Computed values

| Formula | Case | Theory | Remark | new Si-H bond length in the product [Å] |
|---|---|---|---|---|
| Cl-terminated Si0.5Ge0.5(100)-(2×1) with one Cl per dimer atom | etch step H(g) → H (on the site's neighbour Si), with the surface's Ge-Si parted (the first reaction of H• near the Ge-Si back bond of (*Si)2(*SiCl)GeCl), near the site: one Si that starts bonded to Si at 2.34, Ge at 2.39, Ge at 2.40 and Ge at 2.40 Å, 1.22 nm² cell | r2SCAN+rVV10 | one random arrangement of the alloy | 1.51 |